{"formula": "amorphous InGaZnO_x (In/Ga/Zn molar ratio 5/1/3)", "case": "H atom (neighbours In at 1.79 Å (which has 5 O), In at 2.38 Å (5 O); nearest O at 2.79 and 2.96 Å) at an O vacancy holding two H (charge 0; as two H on metals; the missing O was bonded to 3 In and 1 Zn; nearest metals In at 2.0 Å, In at 2.5 Å, Zn at 2.5 Å, In at 2.7 Å and In at 2.8 Å)", "xc": "r2SCAN", "remark": "such values missed their lab check, which had only other elements; a learned potential made the glass; includes a lasting rearrangement of the glass", "electric quadrupole coupling constant C_Q of the ²H nucleus [MHz]": 0.055, "ηQ": 0.12}
{"formula": "amorphous InGaZnO_x (In/Ga/Zn molar ratio 2/3/1)", "case": "H atom (neighbours Ga at 1.60 Å (which has 3 O), In at 1.89 Å (5 O); nearest O at 2.53 and 2.63 Å) at an O vacancy holding one H (charge +1; as H on metal; the missing O was bonded to 2 In and 1 Ga; nearest metals Ga at 1.7 Å, In at 2.1 Å, In at 3.3 Å, In at 3.5 Å and Ga at 3.6 Å)", "xc": "HSE06 on r2SCAN geometries", "remark": "such values missed their lab check, which had only other elements; a learned potential made the glass", "electric quadrupole coupling constant C_Q of the ²H nucleus [MHz]": 0.097, "ηQ": 0.15}
{"formula": "amorphous In-Zn mixed oxide with a molar In-to-Zn ratio of 1:3", "case": "H atom (of a hydroxyl; nearest O at 1.012 and 1.62 Å; its O has Zn at 1.98 Å (which has 3 O), In at 2.18 Å (5 O), Zn at 2.21 Å (5 O)) at an O vacancy holding two H (charge +2; as one H on metal and a hydroxyl; the missing O was bonded to 1 In and 3 Zn; nearest metals Zn at 1.9 Å, Zn at 1.9 Å, In at 2.4 Å, Zn at 2.5 Å and Zn at 3.0 Å)", "xc": "r2SCAN", "remark": "such values missed their lab check, which had only other elements; a learned potential made the glass", "electric quadrupole coupling constant C_Q of the ²H nucleus [MHz]": 0.171, "ηQ": 0.04}
{"formula": "amorphous InGaZnO_x (In/Ga/Zn molar ratio 1/1/4)", "case": "H atom (neighbours Zn at 1.65 Å (which has 3 O), Zn at 1.77 Å (4 O); nearest O at 2.55 and 2.66 Å) at an O vacancy holding one H (charge -1; as H on metal; the missing O was bonded to 4 Zn; nearest metals Zn at 1.9 Å, Zn at 2.1 Å, Zn at 2.1 Å, Zn at 2.8 Å and Zn at 3.0 Å)", "xc": "LAK on r2SCAN geometries", "remark": "such values missed their lab check, which had only other elements; a learned potential made the glass; it may ionize in a larger cell; metals trap two of the electrons, and in HSE06 such forms are almost never as stable as charge +1", "electric quadrupole coupling constant C_Q of the ²H nucleus [MHz]": 0.053, "ηQ": 0.63}